| formula | space group | theory | result |
|---|---|---|---|
| CuMg₇Sc₁₆O₃₂ | #215 | r2SCAN0 | density 3.68 g/cm³; energy above competing phases 62 meV/atom |
| Ba₂Zr₃S₈ | #12 | DFT-r2SCAN | density 3.70 g/cm³; energy above competing phases 32 meV/atom; cohesive energy 5.46 eV/atom |